Computed values

an uncharged 180° domain wall in an NbOI2-type monolayer of NbOBr2, at +4% strain along the metal-oxygen chain axis with the other axis held, started within a pair of chains, two walls per 2 cells / LDA (remark: not checked against measurements; the wall may be at a saddle, and functionals differ widely) / wall energy (negative if stripes are preferred) 1.74 meV/Å / peak polar displacement between the walls as a share of the uniform layer's 0.98
an uncharged 180° domain wall in an NbOI2-type monolayer of NbOI2, at +4% strain along the metal-oxygen chain axis with the other axis held, started within a pair of chains, two walls per 4 cells / r2SCAN+rVV10 (remark: not checked against measurements; the wall may be at a saddle, and functionals differ widely) / wall energy (negative if stripes are preferred) 2.42 meV/Å / wall width (from the steepest gradient between rows) 3.1 Å / peak polar displacement between the walls as a share of the uniform layer's 1
uncharged 180° domain wall in an SnS-type monolayer of SnS, at +2% strain along the armchair axis with the other axis held, started on a row with an upper metal, two walls per 10 cells / LDA (remark: not checked against measurements; the walls overlap; the wall may be at a saddle, and functionals differ widely) / wall energy (negative if stripes are preferred) 8.76 meV/Å / peak polar displacement between the walls as a share of the uniform layer's 0.67